Cu5Al (P-62m) by HSE12s => DOS near EF (about ±0.2 eV) 0.213 states/eV per atom
CaF6NaRb2 (Fm-3m, No. 225), pressure: 12 GPa by AM05 (remark: doubtful: a missing or small moment may come from starting with too little spin, or none) => DOS near EF (about ±0.2 eV) 1.754 states/eV per atom
Ga4AsPSb2 (I-4) by SCAN+rVV10 => hole conductivity effective mass (directional harmonic mean) 0.101 m0, formation energy referenced to the I-42d phases of Ga2AsSb and Ga2PSb 1.203 meV/atom
O6SnSrTe (P312, No. 149) by PBE0-1/3 => B0 103 GPa
SiO2 (Ibam), -3.6% uniaxial strain along [100], other dimensions held by r2SCAN => computed energy gap 6.53 eV [experimental value: unstrained SiO2 (amorphous, fused silica): band gap = 9.0 eV (298 K)]
Li4OBrI (I4mm) by SevenNet-l3i5 (machine-learned potential) (remark: doubtful: it relaxed to a cell whose proportions differ from the given one's by over 8%) => lowest ω_opt(Γ) (< 0 if imaginary) 60.76 cm-1
cristobalite-type NOP (I212121, No. 24), uniaxial [100] strain of +0.8% by PBEsol+D3(BJ) => computed energy gap 4.97 eV
AlInPSb (Pmm2, No. 25), ε_biax = -1% in the (001) plane by r2SCAN => lattice parameter a 4.169 Å, lattice parameter b 4.242 Å, unit-cell edge length c 6.102 Å, theoretical density 4.532 g/cm3, mean nearest-neighbour distance 2.520 Å, shortest center-to-vertex distance in the P coordination polyhedron 2.432 Å
AgAl3Ti2 (P2/m, No. 10) by SOGGA => DOS near EF (about ±0.4 eV) 0.519 states/eV per atom
MnNaSe2 (I-4m2, No. 119) by PBEsol (remark: without LO-TO splitting) => highest phonon wavenumber at q = 0 (without LO–TO splitting) 276 cm-1
AlCaMgSi2 (I-4m2, No. 119) by r2SCAN => theoretical density 2.462 g/cm3, mean nearest-neighbour distance 2.672 Å, lattice parameter a 4.235 Å, average Si-site bond length (5 nearest neighbors) 2.589 Å
Hf3PTa (Pm-3m, No. 221) by r2SCAN => formation energy -0.06 eV/atom